Relaxed structures from a DFT study of a free-standing (100) film of 6 cation layers cut from polar orthorhombic (Pca21) Hf0.5Zr0.5O2; polar axis c, Hf and Zr in alternate planes, 1×2 cell, bare, doped with 1 Be for Hf and 1 O vacancy per 51 Å² cell

They can include metastable forms, forms that only their symmetry keeps from distorting, and reference structures, such as a clean host or a free molecule. Many lattices were held, and may come from another functional. Learned potentials proposed many of the starting structures, and made any amorphous part.

A film (1 Be, 11 Hf, 47 O and 12 Zr atoms), relaxed in r2SCAN+rVV10:
71
Lattice="5.0387 0 0 0 10.1229 0 0 0 29.3" pbc="T T F"
O 2.494 2.342 6.987
O 2.495 7.404 6.992
O 5.037 10.119 7.146
O 5.038 5.059 7.15
Zr 1.295 3.65 7.886
Zr 1.294 8.713 7.885
Hf 3.738 1.173 8.101
Hf 3.738 6.234 8.107
O 4.839 2.717 8.769
O 4.842 7.777 8.772
O 2.42 4.909 9.028
O 2.42 9.971 9.025
O 2.431 2.371 9.587
O 2.436 7.431 9.597
O 4.814 0.268 9.869
O 4.813 5.331 9.877
Zr 3.74 3.653 10.513
Zr 3.747 8.715 10.514
Hf 1.342 1.126 10.804
Hf 1.34 6.19 10.812
O 0.318 2.835 11.402
O 0.326 7.902 11.403
O 2.683 4.918 11.804
O 2.686 9.98 11.796
O 2.69 2.374 12.168
O 2.695 7.435 12.184
O 0.305 0.334 12.541
O 0.301 5.399 12.55
Zr 1.335 3.637 13.155
Zr 1.346 8.699 13.16
Hf 3.711 1.107 13.454
Hf 3.704 6.16 13.473
O 4.721 2.859 14.033
O 4.736 7.91 14.033
O 2.359 4.906 14.49
O 2.374 9.969 14.472
O 2.357 2.363 14.778
O 2.378 7.413 14.816
O 4.756 0.325 15.177
O 4.75 5.402 15.199
Zr 3.707 3.635 15.803
Zr 3.761 8.674 15.791
Hf 1.355 1.09 16.076
Hf 1.343 6.146 16.133
O 0.307 2.816 16.669
O 0.376 7.916 16.682
O 2.679 4.892 17.131
O 2.709 9.973 17.078
O 2.681 2.339 17.425
O 2.76 7.423 17.496
O 0.317 0.308 17.822
O 0.266 5.333 17.82
Zr 1.288 3.56 18.439
Zr 1.452 8.768 18.42
Hf 3.7 1.075 18.744
Hf 3.703 6.08 18.788
O 4.657 2.77 19.366
O 5.02 7.715 19.394
O 2.271 4.906 19.662
O 2.658 9.777 19.688
O 2.074 2.312 20.14
O 2.636 7.341 20.306
O 4.981 0.358 20.467
O 4.673 5.237 20.512
Be 0.561 1.867 20.749
Zr 4.144 8.711 20.921
Zr 3.443 3.651 21.179
Hf 1.275 6.133 21.241
O 4.856 2.592 21.919
O 0.259 7.663 22.109
O 2.309 4.895 22.313

A film (1 Be, 11 Hf, 47 O and 12 Zr atoms), relaxed in r2SCAN+rVV10:
71
Lattice="5.0387 0 0 0 10.1229 0 0 0 29.3" pbc="T T F"
O 2.435 2.331 6.999
O 2.439 7.398 7.016
O 4.978 5.048 7.158
O 4.974 10.103 7.153
Zr 1.235 3.641 7.896
Zr 1.232 8.706 7.902
Hf 3.679 1.162 8.111
Hf 3.684 6.223 8.122
O 4.786 2.698 8.785
O 4.793 7.758 8.8
O 2.367 4.897 9.029
O 2.363 9.962 9.035
O 2.374 2.36 9.601
O 2.383 7.419 9.628
O 4.762 0.244 9.871
O 4.764 5.306 9.88
Zr 3.679 3.643 10.528
Zr 3.688 8.709 10.536
Hf 1.28 1.115 10.81
Hf 1.271 6.18 10.826
O 0.246 2.807 11.427
O 0.244 7.872 11.445
O 2.608 4.908 11.795
O 2.615 9.97 11.799
O 2.631 2.364 12.184
O 2.622 7.427 12.229
O 0.225 0.302 12.538
O 0.219 5.363 12.552
Zr 1.269 3.624 13.166
Zr 1.271 8.691 13.188
Hf 3.652 1.095 13.466
Hf 3.655 6.159 13.491
O 4.676 2.82 14.089
O 4.71 7.859 14.107
O 2.319 4.902 14.461
O 2.313 9.963 14.458
O 2.267 2.37 14.784
O 2.33 7.404 14.881
O 4.707 0.254 15.167
O 4.72 5.368 15.219
Zr 3.603 3.668 15.798
Zr 3.708 8.643 15.868
Hf 1.289 1.04 16.049
Hf 1.265 6.19 16.188
O 0.03 2.618 16.828
O 0.293 7.891 16.838
O 2.672 9.997 17.021
O 2.56 4.904 17.099
O 2.511 2.392 17.348
O 2.713 7.43 17.596
O 0.359 0.278 17.835
O 0.142 5.221 17.831
Zr 1.164 3.541 18.439
Hf 3.768 1.267 18.485
Zr 1.416 8.822 18.637
Hf 3.712 6.173 18.864
O 4.712 2.72 19.525
O 0.168 7.431 19.549
O 3.096 9.792 19.48
O 2.299 4.817 19.641
O 2.295 2.106 20.05
O 2.72 7.35 20.416
O 0.759 9.867 20.438
O 4.654 5.099 20.608
Be 2.131 0.517 20.755
Zr 3.285 3.664 21.021
Hf 1.184 6.24 21.238
Zr 4.187 8.852 21.194
O 3.084 0.144 21.943
O 2.152 4.718 22.205
O 0.2 7.519 22.301

A film (1 Be, 11 Hf, 47 O and 12 Zr atoms), relaxed in r2SCAN+rVV10:
71
Lattice="5.0387 0 0 0 10.1229 0 0 0 29.3" pbc="T T F"
O 2.44 2.316 6.998
O 2.435 7.373 7.004
O 4.978 10.088 7.149
O 4.976 5.025 7.16
Zr 1.238 3.621 7.897
Zr 1.234 8.684 7.895
Hf 3.683 1.143 8.109
Hf 3.679 6.203 8.116
O 4.79 2.68 8.787
O 4.784 7.743 8.783
O 2.36 4.881 9.038
O 2.363 9.944 9.028
O 2.378 2.344 9.6
O 2.374 7.404 9.609
O 4.761 0.228 9.866
O 4.756 5.295 9.882
Zr 3.685 3.624 10.527
Zr 3.685 8.686 10.525
Hf 1.281 1.095 10.805
Hf 1.279 6.158 10.819
O 0.255 2.794 11.425
O 0.25 7.855 11.424
O 2.618 4.888 11.809
O 2.62 9.951 11.793
O 2.636 2.349 12.183
O 2.625 7.405 12.198
O 0.233 0.285 12.525
O 0.232 5.352 12.552
Zr 1.284 3.609 13.166
Zr 1.269 8.661 13.174
Hf 3.66 1.067 13.452
Hf 3.652 6.138 13.482
O 4.691 2.798 14.074
O 4.673 7.861 14.069
O 2.32 4.878 14.495
O 2.318 9.948 14.451
O 2.29 2.349 14.796
O 2.286 7.396 14.826
O 4.71 0.256 15.145
O 4.712 5.345 15.194
Zr 3.667 3.597 15.786
Zr 3.661 8.655 15.824
Hf 1.312 1.017 16.077
Hf 1.297 6.112 16.16
O 0.219 2.668 16.805
O 0.198 7.796 16.795
O 2.485 9.822 17.048
O 2.622 4.814 17.11
O 2.774 2.25 17.429
O 2.62 7.355 17.467
O 0.079 0.319 17.743
O 0.214 5.155 17.781
Be 4.271 1.721 17.92
Zr 1.253 8.84 18.403
Zr 1.414 3.522 18.486
Hf 3.736 6.128 18.675
O 4.7 2.474 19.293
O 0.043 7.506 19.414
O 2.278 5.055 19.617
O 2.612 7.643 20.147
O 0.886 9.79 20.223
O 2.031 2.63 20.334
O 4.683 5.219 20.449
Hf 0.348 1.548 20.912
Zr 4.202 8.727 20.98
Hf 1.215 6.357 21.064
Zr 3.323 3.959 21.296
O 3.788 0.417 21.493
O 4.712 2.905 22.176
O 0.183 7.622 22.189
O 2.253 5.248 22.302

A film (1 Be, 11 Hf, 47 O and 12 Zr atoms), relaxed in r2SCAN+rVV10:
71
Lattice="5.0387 0 0 0 10.1229 0 0 0 29.2" pbc="T T F"
O 2.466 2.352 6.987
O 2.463 7.415 7.004
O 5.003 5.062 7.141
O 5.003 10.118 7.135
Zr 1.265 3.661 7.884
Zr 1.257 8.724 7.893
Hf 3.71 1.178 8.095
Hf 3.711 6.239 8.106
O 4.825 2.708 8.771
O 4.818 7.773 8.786
O 2.394 4.917 9.02
O 2.392 9.982 9.022
O 2.414 2.378 9.589
O 2.406 7.441 9.613
O 4.796 0.251 9.848
O 4.795 5.318 9.86
Zr 3.719 3.657 10.517
Zr 3.714 8.721 10.525
Hf 1.312 1.126 10.787
Hf 1.307 6.188 10.81
O 0.284 2.816 11.411
O 0.259 7.867 11.438
O 2.646 4.92 11.785
O 2.648 9.985 11.786
O 2.669 2.382 12.172
O 2.639 7.438 12.212
O 0.257 0.296 12.497
O 0.251 5.363 12.526
Zr 1.323 3.64 13.155
Zr 1.276 8.687 13.177
Hf 3.688 1.088 13.428
Hf 3.692 6.167 13.475
O 4.754 2.786 14.058
O 4.713 7.864 14.108
O 2.352 9.973 14.447
O 2.36 4.906 14.463
O 2.357 2.359 14.794
O 2.31 7.44 14.843
O 4.752 0.246 15.099
O 4.761 5.327 15.151
Zr 3.746 3.583 15.781
Zr 3.646 8.722 15.851
Hf 1.332 1.027 16.052
Hf 1.327 6.118 16.119
O 0.327 2.688 16.77
O 0.073 7.699 16.871
O 2.681 4.851 17.035
O 2.408 9.808 17.084
O 2.91 2.296 17.466
O 2.507 7.363 17.489
O 0.014 0.274 17.633
O 0.264 5.14 17.732
Be 4.398 1.732 17.977
Zr 1.067 8.813 18.419
Zr 1.519 3.587 18.472
Hf 3.781 6.155 18.535
O 0.058 2.365 19.276
O 4.849 7.566 19.492
O 2.384 5.179 19.594
O 2.307 7.916 20.122
O 0.233 9.945 20.186
O 2.361 2.75 20.267
O 4.849 5.152 20.371
Hf 0.977 1.506 20.99
Hf 1.143 6.483 21.073
Zr 3.82 8.893 21.089
Zr 3.525 4.027 21.309
O 2.575 0.269 21.585
O 4.841 2.669 22.074
O 4.963 7.648 22.149
O 2.33 5.345 22.213

A film (1 Be, 11 Hf, 47 O and 12 Zr atoms), relaxed in r2SCAN+rVV10:
71
Lattice="5.0387 0 0 0 10.1229 0 0 0 29.2" pbc="T T F"
O 2.486 2.49 7.004
O 2.476 7.554 7.019
O 5.014 0.119 7.121
O 5.008 5.177 7.13
Zr 1.273 3.799 7.894
Zr 1.264 8.865 7.904
Hf 3.734 1.309 8.092
Hf 3.727 6.365 8.101
O 4.862 2.814 8.804
O 4.854 7.873 8.807
O 2.417 5.048 9.009
O 2.429 10.113 9.008
O 2.443 2.508 9.612
O 2.43 7.57 9.634
O 4.857 0.335 9.82
O 4.832 5.409 9.833
Zr 3.748 3.785 10.534
Zr 3.739 8.855 10.533
Hf 1.337 1.244 10.785
Hf 1.306 6.322 10.803
O 0.263 2.878 11.474
O 0.224 7.942 11.487
O 2.681 0.002 11.753
O 2.635 5.054 11.759
O 2.696 2.529 12.196
O 2.605 7.559 12.247
O 0.276 0.359 12.471
O 0.212 5.429 12.49
Zr 1.347 3.788 13.164
Zr 1.256 8.787 13.229
Hf 3.762 1.227 13.401
Hf 3.694 6.304 13.468
O 4.998 2.734 14.213
O 4.701 7.946 14.158
O 2.399 0.007 14.361
O 2.373 5.061 14.446
O 2.537 2.534 14.779
O 2.272 7.566 14.916
O 4.767 0.284 15.091
O 4.809 5.331 15.072
Hf 1.355 1.275 15.84
Zr 3.824 3.741 15.906
Zr 3.612 8.917 15.92
Hf 1.296 6.186 16.102
O 0.112 2.475 16.869
O 4.897 7.558 16.852
O 1.953 9.791 16.871
O 2.56 4.886 17.018
O 2.666 2.215 17.429
O 0.085 4.937 17.646
O 2.353 7.37 17.636
O 4.405 10.043 17.711
Be 4.082 1.536 17.982
Zr 0.838 8.762 18.287
Hf 3.659 6.089 18.548
Zr 1.26 3.393 18.587
O 4.777 2.203 19.267
O 0.07 7.221 19.448
O 2.695 4.627 19.556
O 2.303 2.115 20.249
O 0.556 9.564 20.236
O 0.278 4.484 20.363
O 2.804 7.059 20.39
Zr 3.942 3.163 21.038
Hf 1.628 5.652 21.239
Zr 4.272 8.182 21.186
Hf 1.472 0.772 21.348
O 2.984 9.658 21.852
O 0.034 1.906 22.126
O 2.791 4.411 22.191
O 0.39 6.977 22.196

A film (1 Be, 11 Hf, 47 O and 12 Zr atoms), relaxed in r2SCAN+rVV10:
71
Lattice="5.0387 0 0 0 10.1229 0 0 0 29.3" pbc="T T F"
O 2.42 2.46 7.043
O 2.423 7.523 7.016
O 4.96 0.108 7.182
O 4.958 5.164 7.16
Zr 1.212 3.773 7.923
Zr 1.224 8.829 7.92
Hf 3.668 1.285 8.146
Hf 3.666 6.347 8.122
O 4.778 2.819 8.82
O 4.78 7.876 8.805
O 2.348 5.029 9.048
O 2.35 10.086 9.06
O 2.366 7.549 9.616
O 2.369 2.484 9.657
O 4.752 0.365 9.904
O 4.754 5.417 9.871
Zr 3.681 3.767 10.558
Zr 3.671 8.827 10.551
Hf 1.268 6.293 10.812
Hf 1.266 1.234 10.853
O 0.23 7.978 11.447
O 0.225 2.915 11.469
O 2.603 5.027 11.807
O 2.599 10.084 11.831
O 2.612 7.549 12.194
O 2.598 2.475 12.266
O 0.212 5.457 12.518
O 0.204 0.415 12.574
Zr 1.239 3.733 13.213
Zr 1.265 8.807 13.19
Hf 3.646 6.263 13.439
Hf 3.647 1.207 13.536
O 4.668 2.914 14.132
O 4.69 7.961 14.089
O 2.318 5.024 14.458
O 2.31 10.068 14.517
O 2.286 7.53 14.8
O 2.275 2.477 14.923
O 4.713 5.426 15.117
O 4.725 0.356 15.215
Zr 3.663 8.745 15.83
Zr 3.625 3.793 15.859
Hf 1.287 6.236 16.078
Hf 1.293 1.122 16.191
O 0.226 7.832 16.815
O 0.011 2.711 16.867
O 2.326 4.834 17.064
O 2.667 10.02 17.103
O 2.777 7.409 17.446
O 2.47 2.403 17.622
O 4.929 5.39 17.673
O 0.285 0.172 17.844
Be 4.254 6.875 17.989
Zr 1.009 3.84 18.342
Hf 3.742 1.175 18.621
Zr 1.396 8.673 18.627
O 4.865 7.55 19.281
O 0.103 2.392 19.483
O 2.802 9.866 19.662
O 0.648 4.689 20.281
O 2.402 7.36 20.291
O 2.856 2.201 20.433
O 0.384 9.751 20.483
Zr 4.039 8.421 21.099
Zr 4.355 3.316 21.232
Hf 1.734 0.777 21.344
Hf 1.57 6.018 21.39
O 3.077 4.783 21.904
O 0.123 7.136 22.163
O 0.472 2.117 22.254
O 2.904 9.656 22.284

A film (1 Be, 11 Hf, 47 O and 12 Zr atoms), relaxed in r2SCAN+rVV10:
71
Lattice="5.0387 0 0 0 10.1229 0 0 0 29.3" pbc="T T F"
O 2.736 2.295 7
O 2.736 7.36 7.002
O 0.225 4.975 7.108
O 0.226 10.04 7.103
Zr 1.522 3.604 7.888
Zr 1.521 8.671 7.886
Hf 3.985 1.108 8.081
Hf 3.984 6.169 8.082
O 0.084 2.604 8.797
O 0.088 7.663 8.793
O 2.676 4.853 9
O 2.682 9.912 9
O 2.708 2.304 9.614
O 2.715 7.362 9.619
O 0.071 0.125 9.789
O 0.064 5.188 9.796
Zr 4.018 3.583 10.539
Zr 4.025 8.645 10.535
Hf 1.578 1.037 10.761
Hf 1.576 6.098 10.758
O 0.538 7.719 11.446
O 0.516 2.643 11.458
O 2.887 9.905 11.746
O 2.872 4.842 11.75
O 2.945 2.317 12.19
O 2.97 7.374 12.204
O 0.429 0.076 12.426
O 0.412 5.133 12.431
Zr 1.597 3.571 13.148
Zr 1.599 8.613 13.148
Hf 3.972 1.015 13.421
Hf 3.972 6.079 13.451
O 0.325 7.407 14.137
O 0.281 2.401 14.161
O 2.51 4.979 14.421
O 2.476 10.061 14.392
O 2.77 2.441 14.785
O 2.774 7.503 14.818
O 4.872 0.04 15.095
O 4.94 5.093 15.145
Hf 1.341 1.302 15.736
Hf 1.338 6.414 15.814
Zr 3.666 3.83 16.071
Zr 3.583 8.959 16.129
O 5.033 7.626 16.782
O 5.003 2.333 16.859
O 1.887 9.865 16.918
O 2.184 4.889 17.024
O 2.518 2.249 17.437
O 2.438 7.423 17.467
O 4.631 4.695 17.817
Be 3.94 1.48 17.946
O 4.311 9.993 17.86
Zr 0.949 8.73 18.373
Zr 1.07 3.352 18.501
Hf 3.373 6.019 18.676
O 4.451 2.21 19.306
O 4.813 7.339 19.372
O 1.91 4.933 19.587
O 2.316 7.491 20.145
O 0.633 9.691 20.18
O 1.748 2.506 20.354
O 4.331 5.115 20.455
Zr 3.905 8.621 20.899
Hf 0.085 1.409 20.977
Hf 0.886 6.234 21.053
Zr 3.009 3.847 21.309
O 3.533 0.277 21.535
O 4.892 7.532 22.139
O 4.406 2.806 22.184
O 1.911 5.121 22.3

A film (1 Be, 11 Hf, 47 O and 12 Zr atoms), relaxed in r2SCAN+rVV10:
71
Lattice="5.0387 0 0 0 10.1229 0 0 0 29.4" pbc="T T F"
O 0.229 5.55 7.013
O 3.042 8.23 6.985
O 0.318 0.605 7.298
O 2.929 3.046 7.423
Zr 1.711 9.398 7.942
Zr 1.512 4.401 7.999
Hf 4.147 6.91 8.013
Hf 4.148 1.788 8.403
O 0.636 7.984 8.748
O 2.738 5.702 8.812
O 2.716 0.531 9.182
O 0.559 3.034 9.182
O 3.097 8.108 9.632
O 0.274 5.621 9.69
O 0.151 0.546 9.955
O 3.225 2.818 10.206
Hf 1.721 6.905 10.489
Hf 1.586 1.768 10.729
Zr 4.402 4.326 10.893
Zr 3.959 9.438 10.955
O 0.258 8.004 11.433
O 2.685 5.38 11.49
O 0.805 3.114 11.91
O 2.637 0.613 12.018
O 2.579 7.825 12.261
O 5.038 0.16 12.626
O 4.929 5.226 12.66
Be 0.626 3.946 13.396
Zr 3.253 6.082 13.43
Zr 1.014 8.673 13.379
Hf 3.64 1.085 13.832
O 4.518 2.902 14.05
O 4.475 7.724 14.113
O 1.837 4.697 14.341
O 2.239 9.807 14.617
O 2.055 7.256 14.858
O 2.339 2.11 15.124
O 4.692 0.042 15.243
O 4.28 5.364 15.207
Zr 3.539 3.573 15.872
Zr 3.477 8.433 15.888
Hf 1.019 5.906 16.042
Hf 1.206 0.885 16.31
O 5.023 2.513 16.762
O 0.064 7.634 16.754
O 2.253 4.631 17.099
O 2.516 9.696 17.237
O 2.407 7.124 17.515
O 4.87 4.979 17.683
O 2.296 2.043 17.824
O 0.053 10.097 17.929
Zr 0.925 3.418 18.534
Zr 1.043 8.397 18.543
Hf 3.409 5.839 18.77
Hf 3.466 0.747 18.908
O 4.578 7.397 19.427
O 4.648 2.296 19.534
O 2.205 4.505 19.717
O 2.166 9.574 19.817
O 2.201 7.012 20.295
O 4.696 4.757 20.364
O 2.344 1.882 20.558
O 4.62 9.847 20.58
Zr 3.607 3.262 21.315
Hf 1.097 5.715 21.348
Zr 3.523 8.31 21.292
Hf 1.107 0.637 21.477
O 4.845 7.063 22.145
O 4.931 2.092 22.247
O 2.334 4.524 22.323
O 2.259 9.445 22.415

A film (1 Be, 11 Hf, 47 O and 12 Zr atoms), relaxed in r2SCAN+rVV10:
71
Lattice="5.0387 0 0 0 10.1229 0 0 0 29.2" pbc="T T F"
O 2.552 2.255 7.027
O 2.54 7.253 6.995
O 0.043 9.977 7.136
O 0.039 4.916 7.185
Zr 1.338 8.567 7.894
Zr 1.338 3.527 7.952
Hf 3.802 1.044 8.099
Hf 3.779 6.099 8.131
O 4.907 2.556 8.841
O 4.88 7.629 8.814
O 2.484 9.852 8.98
O 2.464 4.796 9.109
O 2.478 2.255 9.624
O 2.418 7.341 9.565
O 4.9 0.079 9.831
O 4.877 5.164 9.885
Zr 3.761 8.597 10.502
Zr 3.776 3.527 10.576
Hf 1.369 0.985 10.805
Hf 1.41 6.037 10.827
O 0.343 2.653 11.481
O 0.154 7.555 11.606
O 2.672 9.865 11.731
O 2.794 4.829 11.896
O 2.674 7.419 12.026
O 2.748 2.244 12.191
O 0.228 0.107 12.486
O 0.422 5.164 12.491
Zr 1.338 3.462 13.117
Zr 1.448 8.62 13.216
Hf 3.982 6.403 13.25
Hf 3.797 0.989 13.551
O 4.892 2.63 14.157
O 4.999 7.762 14.274
O 2.255 10.07 14.378
O 2.336 6.944 14.458
O 2.45 2.547 14.774
O 4.615 5.266 14.878
O 4.733 0.224 15.285
Zr 3.773 3.736 15.889
Hf 0.95 6.547 15.91
Zr 1.37 1.155 16.018
O 2.108 4.851 16.346
Be 4.197 9.498 16.557
O 0.189 2.711 16.799
O 4.814 7.992 16.966
O 2.72 10.01 17.049
O 4.879 5.3 17.427
O 2.639 2.539 17.489
O 2.204 7.282 17.504
O 0.16 0.266 17.728
Zr 1.253 3.965 18.25
Zr 1.363 8.877 18.449
Hf 3.823 6.609 18.553
Hf 3.749 1.359 18.734
O 2.688 5.037 19.178
O 0.069 2.749 19.42
O 2.366 0.13 19.61
O 5.014 7.905 19.598
O 0.023 5.389 20.108
O 2.516 7.715 20.148
O 2.631 2.589 20.249
O 4.782 0.381 20.457
Zr 3.762 4.075 21.012
Hf 1.193 1.542 21.182
Hf 1.111 6.665 21.159
Zr 3.619 9.118 21.268
O 2.466 5.358 21.895
O 0.035 2.922 22.052
O 2.32 0.193 22.205
O 4.92 7.839 22.193

A film (1 Be, 11 Hf, 47 O and 12 Zr atoms), relaxed in r2SCAN+rVV10:
71
Lattice="5.0387 0 0 0 10.1229 0 0 0 29.2" pbc="T T F"
O 2.517 7.347 7
O 2.543 2.335 7.056
O 0.017 4.999 7.194
O 0.046 10.094 7.168
Zr 1.334 8.67 7.907
Zr 1.321 3.618 7.953
Hf 3.792 1.138 8.142
Hf 3.753 6.193 8.132
O 4.865 7.731 8.783
O 4.894 2.668 8.872
O 2.483 9.927 9.015
O 2.438 4.878 9.102
O 2.446 7.402 9.589
O 2.478 2.334 9.669
O 4.878 0.209 9.871
O 4.833 5.285 9.902
Zr 3.783 8.671 10.518
Zr 3.775 3.624 10.594
Hf 1.36 6.15 10.826
Hf 1.34 1.104 10.853
O 0.364 7.842 11.428
O 0.326 2.775 11.517
O 2.698 9.965 11.779
O 2.692 4.895 11.894
O 2.8 7.43 12.114
O 2.725 2.369 12.258
O 0.249 0.212 12.532
O 0.289 5.313 12.533
Zr 1.433 8.651 13.15
Zr 1.369 3.666 13.207
Hf 3.719 1.011 13.483
Hf 3.673 6.187 13.525
O 4.871 2.666 14.176
O 0.027 7.572 14.173
O 2.222 10.108 14.38
O 2.487 7.504 14.647
O 2.315 4.946 14.688
O 2.447 2.406 14.813
O 4.739 5.227 15.08
O 4.717 0.217 15.276
Zr 3.857 3.555 15.727
Hf 1.061 6.612 15.712
Zr 1.391 1.056 15.97
Be 4.252 9.446 16.507
O 0.336 2.748 16.79
O 4.968 7.972 16.905
O 2.794 9.939 17.085
O 2.745 2.546 17.447
O 2.391 7.132 17.405
O 0.323 5.335 17.491
O 0.218 0.198 17.742
Zr 1.253 3.746 18.424
Zr 1.456 8.715 18.351
Hf 3.988 6.466 18.463
Hf 3.701 1.188 18.679
O 2.883 4.863 18.984
O 5.001 2.596 19.45
O 2.31 0.02 19.612
O 0.085 7.751 19.557
O 0.151 5.186 20.12
O 2.595 7.58 20.079
O 2.488 2.536 20.171
O 4.729 0.253 20.443
Zr 3.788 3.917 20.953
Hf 1.151 6.572 21.111
Hf 1.168 1.369 21.168
Zr 3.614 8.978 21.255
O 2.536 5.257 21.794
O 5.029 2.743 22.043
O 2.303 0.044 22.2
O 4.948 7.725 22.159

A film (1 Be, 11 Hf, 47 O and 12 Zr atoms), relaxed in r2SCAN+rVV10:
71
Lattice="5.0387 0 0 0 10.1229 0 0 0 29.4" pbc="T T F"
O 0.408 10.079 7.008
O 2.823 7.424 7.118
O 0.243 4.927 7.244
O 2.776 2.422 7.308
Hf 4.195 1.131 8.013
Zr 1.601 8.758 7.991
Zr 1.511 3.671 8.239
Hf 4.065 6.218 8.15
O 2.975 9.96 8.811
O 0.264 7.574 8.984
O 2.734 5.037 9.103
O 0.069 2.516 9.167
O 0.372 10.116 9.637
O 2.761 7.556 9.756
O 0.165 5.113 9.86
O 2.476 2.633 10.004
Zr 4.048 8.918 10.573
Zr 3.857 3.933 10.787
Hf 1.45 6.425 10.755
Hf 1.247 1.357 10.909
O 2.727 0.039 11.496
O 0.061 7.54 11.694
O 2.456 5.014 11.802
O 4.741 2.383 11.869
O 0.129 10 12.257
O 2.483 7.468 12.449
O 4.839 4.896 12.531
O 2.084 2.197 12.687
Hf 3.67 0.923 13.215
Zr 1.04 8.533 13.437
Hf 3.44 6.009 13.521
Zr 0.726 3.402 13.626
O 2.407 9.905 14.278
O 4.783 7.333 14.41
O 4.149 2.452 14.456
O 2.05 4.798 14.466
O 4.96 10.022 14.874
O 4.558 4.869 15.139
O 2.273 7.385 15.093
O 1.55 2.295 15.338
Be 1.311 0.652 15.413
Zr 3.081 3.523 15.892
Hf 0.855 6.139 16.007
Zr 3.528 8.883 16.004
O 1.982 10.067 16.677
O 2.288 5.093 17.025
O 5.012 7.671 17.024
O 4.484 0.026 17.7
O 2.84 2.757 17.778
O 4.982 5.185 17.804
O 2.638 7.837 17.794
Zr 1.146 9.134 18.336
Zr 1.436 4.121 18.75
Hf 3.947 6.662 18.772
Hf 3.727 1.384 18.935
O 0.276 2.56 19.38
O 2.12 0.318 19.545
O 2.696 5.331 19.732
O 0.368 7.717 19.659
O 2.682 2.737 20.471
O 0.193 5.199 20.458
O 4.726 0.293 20.553
O 2.901 7.748 20.572
Hf 1.251 1.467 21.206
Hf 1.4 6.601 21.303
Zr 3.822 4.117 21.419
Zr 3.845 9.05 21.672
O 0.08 2.775 22.18
O 2.377 0.191 22.288
O 2.603 5.36 22.369
O 0.23 7.796 22.392
